Relaxed structures from a DFT study of N on O's site near the interface of amorphous HfO2 on amorphous InGaZn4O7

They can include metastable forms and reference structures, such as a clean host or a free molecule. Learned potentials proposed many of the starting structures, and made any amorphous part.

A periodic cell (Ga11Hf40In11NO156Zn44, charge +5), relaxed in r2SCAN:
263
Lattice="11 0 0 0 11 0 0 0 26.5684" pbc="T T T"
O 7.015 0.53 0.007
O 4.358 8.414 0.24
In 2.127 2.539 0.562
O 2.878 6.167 0.575
O 0.149 7.178 0.675
Zn 0.09 10.647 0.81
O 9.617 9.452 0.903
Zn 5.48 1.703 1.073
O 1.819 9.902 1.182
Zn 7.364 7.151 1.31
Zn 2.486 8.112 1.253
O 6.584 8.952 1.257
Ga 10.087 4.17 1.392
O 4.891 10.907 1.432
O 0.966 4.275 1.483
O 6.143 5.587 1.5
In 7.937 10.46 1.61
O 8.568 1.763 1.757
N 9.729 2.121 1.758
Zn 4.346 6.048 2.019
O 10.611 1.266 2.111
Zn 3.117 10.955 2.174
Zn 10.25 7.959 2.297
Zn 5.015 9.092 2.443
O 2.541 1.813 2.455
O 5.461 2.971 2.477
O 8.839 4.521 2.595
Zn 6.861 4.243 2.796
O 8.434 7.457 2.946
O 3.748 7.719 2.877
Zn 1.52 5.191 3.195
O 3.524 5.29 3.635
Zn 0.968 1.894 3.713
O 0.22 6.583 3.674
O 7.648 10.609 3.656
In 3.759 3.132 3.771
O 10.376 9.248 3.924
O 4.173 10.395 3.897
In 8.963 5.836 4.239
Zn 5.887 0.275 4.33
O 1.687 3.57 4.351
Zn 9.558 10.995 4.451
Zn 8.254 8.764 4.594
O 7.077 4.759 4.662
Ga 3.477 6.977 4.749
Ga 0.462 8.04 4.84
O 10.292 1.709 4.881
O 2.243 8.474 5.009
O 1.756 0.599 5.113
O 4.954 1.995 5.103
Ga 2.909 10.169 5.213
Zn 6.323 3.282 5.613
O 5.016 7.42 5.674
O 8.125 7.192 5.759
Zn 1.017 4.632 5.885
O 10.006 4.98 5.865
Zn 6.428 6.095 6.1
O 8.823 10.192 6.096
Zn 9.463 3.152 6.161
O 2.375 6.016 6.207
Ga 0.564 1.34 6.292
O 6.156 10.752 6.258
O 10.99 7.811 6.596
O 7.769 2.348 6.738
Zn 4.707 1.014 6.804
Zn 5.539 8.927 6.781
O 5.359 4.516 6.929
O 3.608 10.33 6.943
Ga 7.757 0.427 6.965
O 0.476 3.038 6.98
Zn 10.174 9.478 7.346
In 9.393 6.539 7.395
Zn 3.709 5.322 7.524
O 10.802 0.316 7.572
Zn 1.645 7.294 7.78
O 7.666 5.447 8.066
O 5.13 1.945 8.442
In 6.528 3.641 8.509
O 6.245 8.303 8.455
Ga 2.698 10.306 8.582
Zn 0.706 3.936 8.729
O 10.931 5.752 8.696
O 1.376 9.07 8.692
O 7.667 0.253 8.775
O 3.393 6.897 8.784
O 9.336 8.374 8.772
O 2.652 4.205 8.943
O 2.092 0.992 9.022
Ga 0.238 1.02 9.226
Zn 3.373 2.466 9.287
Zn 5.733 0.531 9.64
In 6.818 6.457 9.685
Zn 4.591 8.252 9.715
O 10.734 2.654 9.798
O 4.162 10.204 9.76
In 7.682 9.356 9.881
O 5.37 4.909 10.085
In 10.89 8.98 10.253
O 7.375 3.123 10.447
O 10.277 10.97 10.359
Zn 8.28 1.354 10.484
In 3.317 5.587 10.493
Ga 10.428 5.963 10.47
O 8.579 6.128 10.878
O 0.631 7.226 11.037
O 6.298 8.027 10.966
O 6.89 0.046 11.126
O 4.077 2.083 11.081
Zn 5.618 3.381 11.462
O 9.04 8.963 11.521
Zn 8.561 4.282 11.631
O 3.808 7.383 11.587
Zn 10.867 2.624 11.747
O 10.601 4.587 11.699
In 3.568 10.998 11.711
O 1.724 10.013 11.908
Zn 2.09 8.127 12.132
O 2.518 4.728 12.232
O 9.165 1.629 12.293
Zn 9.633 10.698 12.26
Zn 2.82 2.724 12.483
Zn 8.401 7.438 12.547
Ga 5.259 7.981 12.645
O 4.91 9.789 12.759
O 1.102 1.893 12.999
Zn 6.576 10.807 13.024
Zn 0.69 5.468 13.108
O 5.243 3.999 13.276
O 6.649 7.006 13.423
O 3.83 0.983 13.564
O 8.31 4.121 13.553
O 1.541 7.168 13.712
Zn 1.174 10.915 13.737
O 6.657 1.624 13.87
Ga 8.381 2.298 13.893
Zn 3.589 4.999 13.896
O 9.629 6.685 13.906
O 10.345 9.989 13.898
Zn 6.627 5.098 13.975
Zn 10.848 8.126 14.328
O 7.32 9.549 14.314
O 3.037 3.177 14.488
O 0.029 4.311 14.652
O 4.605 8.084 14.679
Zn 4.206 10.257 14.699
Hf 4.919 2.227 14.778
O 2.311 9.741 14.923
Hf 1.192 2.707 15.041
O 9.415 1.53 15.207
Hf 9.371 5.267 15.368
Hf 2.646 7.702 15.412
Hf 8.875 10.332 15.403
Hf 6.634 7.838 15.525
O 1.067 0.862 15.639
O 3.132 5.748 15.61
O 7.359 5.899 15.642
O 4.871 0.664 16.093
O 0.711 7.875 16.147
O 5.154 3.761 16.177
O 8.234 3.754 16.231
O 8.556 8.354 16.195
O 7.649 0.422 16.613
O 10.378 9.977 16.639
O 1.885 3.334 16.851
Hf 1.428 10.264 16.893
O 5.939 9.087 16.991
O 5.488 6.523 17.076
Hf 8.814 2.075 17.236
O 9.878 6.01 17.186
O 2.994 8.714 17.202
Hf 3.465 4.611 17.286
Hf 6.671 4.713 17.409
Hf 10.181 8.038 17.485
Hf 5.953 0.034 17.71
O 10.286 3.467 18.001
O 2.049 0.685 18.108
Hf 4.584 7.911 18.18
O 10.211 0.991 18.323
O 7.361 2.878 18.41
Hf 0.983 2.275 18.508
O 3.081 6.229 18.528
O 5.017 4.277 18.647
O 0.475 9.327 18.648
O 7.778 5.859 18.865
O 4.836 9.837 19.006
O 7.574 0.289 19.11
O 8.867 8.64 19.051
O 2.491 3.71 19.192
Hf 9.714 5.068 19.181
O 5.145 1.46 19.269
O 0.344 6.784 19.426
Hf 9.429 10.637 19.643
O 5.656 7.387 19.894
Hf 4.268 3.143 20.14
Hf 1.888 5.571 20.143
Hf 7.731 7.497 20.25
Hf 7.327 2.015 20.365
O 0.208 4.35 20.423
Hf 1.104 8.691 20.402
O 0.723 1.751 20.468
O 8.771 3.656 20.499
Hf 4.451 10.917 20.604
O 2.491 10.204 20.662
O 9.1 1.191 20.943
O 9.114 6.324 21.06
O 2.672 7.439 21.061
O 10.954 10.242 21.094
O 5.959 3.379 21.225
O 3.451 1.562 21.388
O 3.438 4.75 21.377
O 6.278 0.498 21.473
Hf 10.276 2.805 21.515
O 8.464 9.553 21.464
Hf 4.758 7.365 21.741
Hf 1.63 0.632 21.881
O 4.864 9.417 21.923
O 0.047 7.949 22.179
O 6.835 7.885 22.193
O 1.195 5.723 22.384
O 1.353 2.867 22.672
O 5.697 5.844 22.72
Hf 6.755 9.971 22.665
Hf 10.047 6.064 22.798
Hf 10.002 9.775 22.901
O 10.782 0.869 23.037
O 7.724 2.475 22.979
Hf 6.342 3.997 23.116
Hf 2.58 4.314 23.134
O 1.636 9.687 23.16
O 10.245 3.913 23.345
Hf 1.753 7.563 23.378
O 3.796 7.584 23.519
O 8.114 5.326 23.629
O 4.393 3.358 23.654
O 9.057 7.862 23.76
O 8.352 10.677 23.835
O 2.276 1.036 23.976
Hf 7.107 7.052 24.146
O 5.833 0.531 24.234
Hf 0.307 2.228 24.449
Hf 4.146 1.53 24.55
O 2.5 5.756 24.615
O 0.091 6.641 24.626
O 6.221 8.874 24.576
Hf 7.75 1.394 24.68
Zn 8.905 4.064 24.923
O 10.727 9.663 24.966
Hf 1.815 10.248 25.111
O 6.842 3.339 25.246
O 5.668 6.051 25.314
O 2.101 8.243 25.347
O 9.496 2.134 25.359
O 1.538 3.611 25.401
Hf 3.944 7.024 25.472
O 3.748 10.681 25.512
Hf 9.906 7.994 25.773
O 8.111 7.179 26.065
Hf 5.523 9.97 26.144
O 0.932 0.976 26.165
Hf 1.07 5.593 26.171
O 10.074 4.781 26.28
O 4.088 2.359 26.358
Zn 6.175 4.579 26.464

A periodic cell (Ga11Hf40In11NO156Zn44, charge +4, net moment 1 μB), relaxed in r2SCAN:
263
Lattice="11 0 0 0 11 0 0 0 26.5684" pbc="T T T"
O 4.383 8.402 0.247
In 2.146 2.542 0.547
O 2.862 6.175 0.601
O 0.117 7.173 0.67
O 9.625 9.472 0.88
Zn 0.107 10.707 0.943
Zn 5.492 1.711 1.07
O 1.849 9.899 1.147
O 6.634 9.002 1.235
Zn 7.367 7.172 1.309
Zn 2.533 8.121 1.276
Ga 10.087 3.959 1.396
O 4.905 10.909 1.442
O 0.977 4.241 1.473
O 6.152 5.595 1.498
In 7.97 10.562 1.593
N 9.764 2.043 1.813
O 8.531 1.697 1.922
Zn 4.359 6.033 2.033
Zn 3.128 10.959 2.173
O 10.64 1.091 2.308
Zn 10.233 7.977 2.282
O 2.58 1.818 2.432
Zn 5.068 9.106 2.44
O 5.458 2.995 2.464
O 8.849 4.572 2.526
Zn 6.922 4.2 2.757
O 8.432 7.457 2.94
O 3.804 7.727 2.886
Zn 1.496 5.177 3.178
O 3.502 5.295 3.64
Zn 0.916 1.881 3.656
In 3.744 3.125 3.747
O 0.222 6.586 3.676
O 7.607 10.541 3.665
O 10.364 9.25 3.923
O 4.156 10.4 3.904
In 8.992 5.831 4.202
Zn 5.878 0.256 4.33
O 1.66 3.545 4.323
Zn 9.533 0.048 4.378
O 7.112 4.739 4.647
Zn 8.264 8.772 4.559
Ga 3.484 6.984 4.744
Ga 0.459 8.049 4.831
O 1.67 0.58 5.042
O 10.212 1.751 4.974
O 2.246 8.475 5.004
O 4.946 1.991 5.091
Ga 2.869 10.195 5.201
Zn 6.301 3.286 5.582
O 8.139 7.202 5.743
O 5.031 7.403 5.677
Zn 1.034 4.609 5.875
O 10.016 4.983 5.863
Zn 9.416 3.178 6.128
Zn 6.457 6.076 6.068
O 8.848 10.256 6.09
O 2.381 6.013 6.213
Ga 0.542 1.357 6.271
O 6.14 10.744 6.276
O 0.003 7.828 6.597
Zn 5.645 8.889 6.739
Zn 4.691 1.028 6.8
O 7.725 2.375 6.777
O 5.373 4.517 6.922
O 3.515 10.434 6.937
Ga 7.746 0.445 6.957
O 0.553 3.038 7
Zn 10.167 9.499 7.323
In 9.409 6.545 7.377
Zn 3.723 5.315 7.518
O 10.952 0.271 7.596
Zn 1.667 7.296 7.765
O 7.691 5.44 8.059
O 5.129 1.946 8.445
O 6.282 8.293 8.442
In 6.559 3.621 8.485
Ga 2.689 10.322 8.598
Zn 0.714 3.937 8.732
O 10.935 5.754 8.7
O 1.425 9.032 8.74
O 7.673 0.254 8.769
O 3.424 6.885 8.781
O 9.348 8.387 8.76
O 2.664 4.204 8.956
O 2.119 0.966 9.227
Ga 0.259 1.022 9.252
Zn 3.389 2.472 9.305
Zn 5.747 0.525 9.631
In 6.829 6.447 9.67
Zn 4.604 8.25 9.687
O 4.189 10.194 9.745
O 10.716 2.655 9.795
In 7.691 9.354 9.875
O 5.39 4.902 10.084
In 10.893 8.979 10.242
O 7.393 3.117 10.442
O 10.259 10.97 10.356
Zn 8.302 1.349 10.476
In 3.342 5.582 10.494
Ga 10.428 5.962 10.469
O 8.579 6.125 10.88
O 6.293 8.02 10.949
O 6.907 0.043 11.122
O 4.108 2.093 11.097
O 0.611 7.229 11.062
Zn 5.641 3.381 11.46
O 9.04 8.955 11.519
Zn 8.564 4.275 11.629
O 3.807 7.374 11.594
In 3.561 0.005 11.686
Zn 10.866 2.624 11.747
O 10.602 4.585 11.701
O 1.726 10.009 11.918
Zn 2.091 8.122 12.129
O 2.521 4.728 12.231
O 9.17 1.625 12.303
Zn 9.628 10.69 12.26
Zn 2.827 2.723 12.48
Zn 8.406 7.43 12.546
Ga 5.264 7.984 12.629
O 4.907 9.791 12.741
O 1.107 1.896 12.993
Zn 6.572 10.809 13.016
Zn 0.692 5.469 13.105
O 5.247 4.002 13.276
O 6.649 7.012 13.419
O 3.829 0.977 13.56
O 8.309 4.12 13.553
O 1.542 7.167 13.716
Zn 1.177 10.911 13.732
O 6.656 1.624 13.87
Ga 8.382 2.296 13.899
Zn 3.59 4.997 13.893
O 9.628 6.683 13.911
O 10.341 9.987 13.9
Zn 6.627 5.102 13.977
Zn 10.848 8.124 14.329
O 7.316 9.556 14.315
O 3.037 3.174 14.487
O 0.027 4.309 14.651
O 4.606 8.094 14.68
Zn 4.203 10.254 14.684
Hf 4.917 2.225 14.776
O 2.31 9.736 14.923
Hf 1.19 2.703 15.038
O 9.415 1.534 15.218
Hf 9.368 5.263 15.371
Hf 2.649 7.701 15.414
Hf 8.874 10.335 15.406
Hf 6.632 7.844 15.525
O 1.069 0.855 15.627
O 3.135 5.746 15.607
O 7.357 5.903 15.641
O 4.866 0.663 16.092
O 0.712 7.875 16.148
O 5.15 3.756 16.179
O 8.227 3.754 16.237
O 8.556 8.357 16.194
O 7.64 0.426 16.608
O 10.378 9.978 16.642
O 1.877 3.33 16.847
Hf 1.428 10.263 16.891
O 5.941 9.089 16.996
O 5.486 6.527 17.075
O 9.877 6.01 17.184
O 2.995 8.714 17.202
Hf 8.802 2.076 17.252
Hf 3.46 4.606 17.287
Hf 6.668 4.719 17.42
Hf 10.183 8.036 17.489
Hf 5.946 0.04 17.712
O 10.278 3.469 18.008
O 2.042 0.689 18.102
Hf 4.582 7.91 18.184
O 10.209 0.991 18.323
O 7.355 2.893 18.423
Hf 0.974 2.277 18.514
O 3.075 6.226 18.52
O 5.009 4.28 18.65
O 0.484 9.319 18.646
O 7.777 5.865 18.864
O 8.865 8.648 19.043
O 4.83 9.84 19.003
O 7.575 0.315 19.1
O 2.486 3.713 19.186
Hf 9.71 5.075 19.191
O 5.123 1.463 19.262
O 0.331 6.78 19.423
Hf 9.42 10.641 19.649
O 5.656 7.393 19.895
Hf 4.256 3.144 20.148
Hf 1.887 5.571 20.148
Hf 7.73 7.517 20.264
Hf 7.325 2.028 20.386
O 0.21 4.351 20.426
Hf 1.101 8.69 20.407
O 0.726 1.749 20.47
O 8.775 3.662 20.506
Hf 4.44 10.919 20.601
O 2.481 10.207 20.66
O 9.099 1.194 20.948
O 2.676 7.441 21.032
O 9.108 6.333 21.063
O 10.947 10.243 21.094
O 5.944 3.391 21.219
O 6.274 0.492 21.449
O 3.449 1.56 21.4
O 3.415 4.74 21.386
O 8.448 9.545 21.442
Hf 10.282 2.807 21.523
Hf 4.744 7.37 21.742
Hf 1.625 0.627 21.897
O 4.846 9.421 21.925
O 6.821 7.894 22.193
O 0.044 7.956 22.185
O 1.191 5.739 22.392
O 1.343 2.866 22.674
O 5.693 5.849 22.7
Hf 6.739 9.976 22.663
Hf 10.039 6.071 22.811
O 7.692 2.478 22.944
Hf 9.992 9.778 22.901
O 10.777 0.876 23.028
Hf 6.326 4.007 23.12
Hf 2.553 4.322 23.162
O 1.653 9.693 23.174
O 10.238 3.93 23.336
Hf 1.733 7.579 23.41
O 3.777 7.561 23.521
O 8.105 5.331 23.632
O 4.378 3.368 23.652
O 9.04 7.873 23.753
O 8.34 10.686 23.815
O 2.262 1.033 23.986
Hf 7.098 7.059 24.148
O 5.814 0.533 24.176
Hf 4.138 1.527 24.537
Hf 0.302 2.222 24.462
O 2.466 5.767 24.643
O 0.062 6.638 24.643
O 6.219 8.884 24.568
Hf 7.728 1.403 24.662
Zn 8.905 4.073 24.929
O 10.724 9.656 24.923
O 6.838 3.353 25.229
Hf 1.803 10.258 25.152
O 9.475 2.124 25.309
O 5.649 6.045 25.297
O 1.56 3.605 25.369
O 2.099 8.252 25.364
Hf 3.924 7.014 25.488
O 3.75 10.685 25.517
Hf 9.89 8.024 25.786
O 8.103 7.172 26.054
Hf 5.53 9.972 26.145
O 0.922 0.987 26.173
Hf 1.027 5.583 26.206
O 4.106 2.36 26.342
O 10.094 4.69 26.306
O 6.974 0.553 26.526
Zn 6.185 4.59 26.464

A periodic cell (Ga11Hf40In11NO156Zn44, charge +5), relaxed in r2SCAN:
263
Lattice="11 0 0 0 11 0 0 0 26.5684" pbc="T T T"
O 6.988 0.532 0.008
O 4.321 8.446 0.234
O 2.918 6.198 0.547
In 2.11 2.564 0.581
O 0.166 7.199 0.666
O 9.597 9.424 0.893
Zn 0.072 10.639 0.853
Zn 5.482 1.695 1.064
Zn 2.467 8.121 1.241
O 6.55 8.905 1.236
O 1.789 9.91 1.248
Zn 7.367 7.123 1.295
Ga 10.174 4.2 1.446
O 4.891 10.898 1.438
O 1.066 4.43 1.467
O 6.153 5.561 1.503
In 7.889 10.401 1.592
O 8.826 1.511 1.734
N 10.019 1.281 1.836
O 10.776 2.306 1.908
Zn 4.359 6.065 2.004
Zn 3.12 10.964 2.188
Zn 10.257 7.949 2.29
Zn 4.995 9.085 2.435
O 2.565 1.828 2.467
O 5.504 2.939 2.485
O 8.885 4.425 2.628
Zn 6.894 4.221 2.787
O 8.445 7.418 2.928
O 3.728 7.718 2.876
Zn 1.587 5.237 3.207
O 3.587 5.298 3.644
Zn 1.022 1.937 3.745
O 0.235 6.583 3.678
O 7.651 10.569 3.651
In 3.803 3.144 3.773
O 10.376 9.236 3.917
O 4.189 10.386 3.902
In 8.976 5.811 4.231
Zn 5.902 0.266 4.332
O 1.737 3.608 4.361
Zn 9.559 10.966 4.466
Zn 8.246 8.741 4.579
O 7.086 4.754 4.654
Ga 3.495 6.985 4.75
O 10.333 1.672 4.836
Ga 0.469 8.038 4.839
O 2.25 8.477 5.024
O 1.805 0.617 5.135
O 4.978 1.99 5.106
Ga 2.931 10.165 5.22
Zn 6.351 3.273 5.614
O 8.136 7.178 5.748
O 5.033 7.43 5.672
Zn 1.027 4.641 5.887
O 10.018 4.973 5.863
Zn 6.433 6.092 6.083
O 8.825 10.175 6.101
Zn 9.487 3.139 6.151
O 2.389 6.024 6.207
Ga 0.576 1.321 6.291
O 6.169 10.753 6.262
O 10.995 7.805 6.596
O 7.798 2.335 6.719
Zn 4.719 1.014 6.804
Zn 5.543 8.933 6.79
O 5.368 4.514 6.921
Ga 7.77 0.421 6.968
O 0.472 3.026 6.962
O 3.632 10.315 6.951
In 9.397 6.532 7.39
Zn 10.179 9.467 7.351
Zn 3.718 5.321 7.521
O 10.788 0.315 7.567
Zn 1.661 7.304 7.766
O 7.669 5.446 8.069
O 5.136 1.947 8.443
In 6.524 3.649 8.514
O 6.25 8.307 8.461
Ga 2.707 10.304 8.58
Zn 0.707 3.928 8.715
O 10.925 5.738 8.693
O 1.378 9.074 8.685
O 7.673 0.255 8.779
O 3.399 6.898 8.781
O 9.34 8.367 8.774
O 2.653 4.203 8.932
O 2.092 0.994 8.995
Ga 0.239 1.014 9.22
Zn 3.373 2.465 9.281
Zn 5.735 0.531 9.643
In 6.821 6.461 9.685
Zn 4.595 8.253 9.721
O 10.741 2.65 9.792
O 4.164 10.206 9.765
In 7.687 9.356 9.884
O 5.368 4.912 10.082
In 10.896 8.976 10.255
O 7.372 3.125 10.449
O 10.284 10.966 10.359
Zn 8.276 1.357 10.486
In 3.312 5.588 10.488
Ga 10.427 5.958 10.465
O 8.579 6.128 10.879
O 0.639 7.217 11.027
O 6.302 8.027 10.971
O 6.891 0.045 11.129
O 4.072 2.083 11.077
Zn 5.613 3.382 11.462
O 9.045 8.961 11.522
Zn 8.558 4.283 11.634
O 3.81 7.382 11.585
Zn 10.866 2.622 11.742
O 10.597 4.583 11.698
In 3.567 10.996 11.714
O 1.722 10.008 11.902
Zn 2.09 8.123 12.13
O 2.515 4.727 12.226
O 9.164 1.629 12.293
Zn 9.633 10.698 12.259
Zn 2.816 2.723 12.481
Zn 8.399 7.436 12.547
Ga 5.258 7.981 12.649
O 4.909 9.789 12.76
O 1.099 1.89 12.996
Zn 6.574 10.807 13.027
Zn 0.682 5.468 13.107
O 5.238 4 13.274
O 6.648 7.006 13.426
O 3.827 0.984 13.562
O 8.305 4.12 13.554
O 1.536 7.167 13.708
Zn 1.169 10.914 13.735
O 6.653 1.625 13.871
Ga 8.378 2.297 13.894
Zn 3.583 4.998 13.891
O 9.628 6.682 13.905
O 10.34 9.989 13.899
Zn 6.622 5.098 13.977
Zn 10.842 8.125 14.329
O 7.318 9.55 14.317
O 3.032 3.177 14.486
O 0.022 4.308 14.651
O 4.603 8.084 14.678
Zn 4.202 10.256 14.699
Hf 4.915 2.229 14.777
O 2.306 9.739 14.916
Hf 1.187 2.705 15.039
O 9.41 1.53 15.21
Hf 9.366 5.266 15.369
Hf 2.641 7.701 15.408
Hf 8.873 10.331 15.408
Hf 6.632 7.839 15.528
O 1.064 0.86 15.636
O 3.127 5.747 15.605
O 7.354 5.9 15.644
O 4.865 0.664 16.092
O 0.707 7.867 16.144
O 5.147 3.762 16.176
O 8.226 3.754 16.232
O 8.555 8.352 16.198
O 7.644 0.421 16.617
O 10.379 9.973 16.64
O 1.876 3.334 16.85
Hf 1.427 10.265 16.891
O 5.936 9.089 16.995
O 5.481 6.526 17.074
Hf 8.805 2.078 17.239
O 9.871 6.007 17.186
O 2.992 8.717 17.193
Hf 3.455 4.613 17.284
Hf 6.663 4.716 17.411
Hf 10.185 8.032 17.49
Hf 5.944 0.036 17.71
O 10.276 3.467 18.008
O 2.041 0.688 18.108
Hf 4.577 7.914 18.178
O 10.201 0.988 18.322
O 7.352 2.883 18.414
Hf 0.973 2.276 18.509
O 3.068 6.232 18.522
O 5.006 4.281 18.646
O 0.488 9.319 18.641
O 7.77 5.865 18.864
O 4.819 9.843 19.001
O 7.557 0.295 19.114
O 8.868 8.645 19.052
O 2.477 3.715 19.193
Hf 9.703 5.071 19.185
O 5.133 1.467 19.27
O 0.323 6.781 19.417
Hf 9.412 10.643 19.644
O 5.649 7.391 19.892
Hf 4.256 3.149 20.14
Hf 1.874 5.577 20.139
Hf 7.724 7.505 20.251
Hf 7.314 2.021 20.372
O 0.194 4.356 20.432
Hf 1.095 8.701 20.404
O 0.708 1.757 20.469
O 8.758 3.66 20.506
Hf 4.436 10.923 20.6
O 2.476 10.215 20.664
O 9.087 1.195 20.946
O 2.659 7.443 21.047
O 9.098 6.327 21.065
O 10.936 10.25 21.091
O 5.945 3.388 21.225
O 3.437 1.57 21.386
O 3.429 4.763 21.376
O 6.261 0.502 21.476
Hf 10.263 2.809 21.521
O 8.443 9.556 21.459
Hf 4.747 7.361 21.736
Hf 1.616 0.643 21.885
O 4.853 9.415 21.908
O 6.821 7.884 22.192
O 0.033 7.955 22.177
O 1.183 5.731 22.382
O 1.339 2.876 22.673
O 5.684 5.848 22.734
Hf 6.733 9.97 22.663
Hf 10.039 6.063 22.8
Hf 9.983 9.78 22.898
O 10.767 0.88 23.04
O 7.702 2.468 22.971
Hf 6.333 3.996 23.12
Hf 2.57 4.322 23.133
O 1.617 9.701 23.153
O 10.234 3.917 23.354
Hf 1.736 7.571 23.377
O 3.775 7.611 23.501
O 8.104 5.317 23.645
O 4.38 3.362 23.653
O 9.043 7.865 23.755
O 8.328 10.674 23.835
O 2.257 1.049 23.98
Hf 7.101 7.049 24.145
O 5.804 0.525 24.243
Hf 0.292 2.241 24.457
Hf 4.125 1.544 24.564
O 2.509 5.773 24.603
O 0.079 6.639 24.622
O 6.182 8.858 24.579
Hf 7.733 1.398 24.678
Zn 8.908 4.078 24.958
O 10.706 9.671 24.956
Hf 1.784 10.262 25.101
O 6.819 3.33 25.241
O 5.664 6.059 25.328
O 2.078 8.258 25.342
O 9.475 2.137 25.353
O 1.544 3.615 25.398
Hf 3.954 7.057 25.454
O 3.714 10.7 25.526
Hf 9.901 7.997 25.77
O 8.116 7.161 26.057
Hf 5.493 9.987 26.129
O 0.915 0.97 26.183
Hf 1.098 5.617 26.174
O 10.107 4.751 26.314
O 4.077 2.372 26.373
Zn 6.146 4.566 26.459
